First-principles data

A platinum dopant on an iron site in tetragonal Ta2VFe (space group No. 123) (1/8 substitution) was studied in r2SCAN meta-GGA (remark: doubtful), where its a-axis lattice constant equals 3.110 Å, its lattice constant c equals 6.250 Å, its ⟨d⟩ from the doped site to its 8 NNs equals 2.742 Å and its ΔV_atom/V_atom equals 0.844 %.
Within r2SCAN meta-GGA, a neutral molybdenum-on-hafnium antisite defect in monoclinic HfTiMoSi6 (space group No. 3) (36-atom simulation cell) is found to have an average displacement of first-nearest-neighbor atoms away from the defect site of -0.045 Å and a largest displacement magnitude among host-lattice atoms of 0.069 Å.
A neutral K vacancy in K2MgSnTe4 (space group I-42m) (32-atom cell) was studied in MGGAC (remark: doubtful), where its total spin moment ms of the cell equals 0.932 Bohr magnetons.
The (100) surface of NiIn3 (space group P42/mnm) (16.9 Å film) was studied in r2SCAN meta-GGA, where its E_vac − EF equals 4.3 eV.
rhombohedral Pd3Zn2Al2 (space group No. 166) was studied in HSE06 hybrid DFT (remark: doubtful: it includes the strain energy of another functional's geometry), where its enthalpy of formation equals -0.8 eV atom⁻¹.
Within r²SCAN+D3(BJ), the (100) surface of In5GaP6 (space group C2) (12.3 Å film) is found to have an electron affinity χ of 3.8 eV.
Within MACE-MPA-0 (machine-learned potential), a nickel dopant on a boron site (next to 1 As and 3 P) in rhombohedral B7P2As3Sb2 (space group No. 160) (1/28 substitution) is found to have an energy of substitution of 0.5 eV.
FePt2Ni8 (space group C2/m) was studied in EAM (force field), where its lowest zone-center optical phonon frequency (negative if imaginary) equals 89.86 cm^-1.
Within r2SCAN meta-GGA, rhombohedral ordered In0.6Al0.4P0.8Sb0.2 (space group No. 160) is found to have a CBM effective mass of 0.11 mₑ.
Within DFT (PBEsol), a neutral Zn vacancy (site 2 of 2) in Mg3CdZn2S6 (space group R3m) (48-atom cell, from the pure elements) (remark: doubtful) is found to have a formation enthalpy of 4.2 eV.
Within DFT (PBEsol), PuZnPd (space group Imma) is found to have a ρ of 12.89 g/cm³, a mean nearest-neighbour (NN) spacing of 2.774 Å, an a-axis lattice constant of 5.202 Å, a lattice parameter b of 5.522 Å, a lattice constant c of 7.459 Å and an average distance from Zn to its 6 nearest neighbors of 2.640 Å.
Within HSE06 hybrid DFT, a neutral As vacancy (4-fold site) in La2Rh4AuAs3 (space group P-4m2) (30-atom cell) is found to have a DOS within ~0.4 eV of EF of 0.473 states/eV per atom.
Cd substituting for Cu in LuCu2O4 (space group I41/a) (1 in 8) was studied in AM05 (remark: doubtful: the run may have ended in a false, metastable or unconverged electronic or spin state), where its DOS within ~0.4 eV of EF equals 0.407 states/eV per atom, its spin polarization ratio near the Fermi energy equals 0.51 %, its total spin moment ms of the cell equals 0.106 Bohr magnetons and its largest on-site spin moment equals 0.034 Bohr magnetons.
CrB-type YSi (space group Cmcm) was studied in v2-sregTM, where its DOS within ~0.2 eV of EF equals 0.515 states/eV per atom and its mean magnitude of the group velocity on the Fermi surface equals 4.359 10⁵ m/s.
A two-dimensional (2D) nanosheet of monoclinic Hf2PtS3Se3 (space group No. 8) (2L) was studied in HISS (remark: doubtful), where its ionization energy equals 6.5 eV.
Within r2SCAN meta-GGA, the (001) surface of CuPtBiS3 (space group P212121) (18.7 Å film) is found to have an ionization energy of 5.1 eV.
A hafnium dopant on a lutetium site in monoclinic Sr2LuBiO6 (space group No. 14) (1/4 substitution) was studied in r2SCAN meta-GGA, where its a-axis lattice constant equals 5.861 Å, its lattice parameter b equals 5.954 Å, its lattice constant c equals 10.18 Å, its ⟨d⟩ from the doped site to its 6 NNs equals 2.093 Å and its ΔV_atom/V_atom equals 0.204 %.
Within optPBE-vdW, a manganese dopant on an iron site (site 2 of 2) in hexagonal BaFeO3 (1/6 substitution) is found to have a DOS within ~0.4 eV of EF of 0.279 states/eV per atom, a spin polarization ratio near the Fermi energy of -27.12 %, a total spin moment ms of the cell of 20.99 Bohr magnetons and a largest on-site spin moment of 3.655 Bohr magnetons.
The (11-20) surface of Ru3Ni (space group P-6m2) (5.3 Å film) was studied in DFT (PBEsol), where its surface energy σ equals 3.5 J/m^2.
Within r²SCAN+SOC, a neutral tantalum-on-niobium antisite defect (site 1 of 3) in monoclinic ordered HfTa0.25Nb0.75N2 (space group No. 6) (relative to the pure elements, supercell of 32 atoms) (remark: doubtful: it includes the strain energy of another functional's geometry) is found to have a formation enthalpy of 0.1 eV.
the tetragonal Ba4CaZn (101) surface (space group No. 123) (film thickness 8.0 Å) was studied in DFT-LDA (remark: doubtful: it includes the strain energy of another functional's geometry), where its surface energy σ equals 0.5 J/m^2.
A neutral gallium-on-indium antisite defect (site 1 of 2) in trigonal ordered In0.25Ga0.75Se0.875S0.125 (space group No. 156) (relative to the pure elements, supercell of 48 atoms) was studied in DFT-LDA (remark: doubtful: it includes the strain energy of another functional's geometry), where its formation enthalpy equals -0.2 eV.
In experiments on Ta2O5 (phase not stated), the electron affinity is 3.2 eV. the B-Ta2O5 (001) surface (space group No. 15) (film thickness 13.4 Å) was studied in SG4, where its electron affinity χ equals 5.6 eV.
the hexagonal Mn3Fe (10-11) surface (space group No. 194) (film thickness 11.5 Å) was studied in optB86b-vdW, where its E_vac − EF equals 4.7 eV.